Calculated properties

With optB86b-vdW, we obtain for trigonal tellurium [P3221, trigonal] (+1% uniaxial deformation along [1-100], cell otherwise fixed) (remark: doubtful: the gap is so narrow that the bands may be crossed or inverted) a computed band gap of 0.0 eV. When unstrained Te (P3121) is measured, the band gap is 0.33 eV (0 K). With DFT-LDA, we obtain for Ti2Mo2C3Si [P63/mmc, hexagonal] (-2.4% biaxial (0001) strain at constant perpendicular cell length) a computed band gap of 0.0 eV.